{"compound": "RbAgSe", "space_group": "P63/mmc", "method": "r2SCAN+rVV10", "calculated band gap [eV]": 0.58}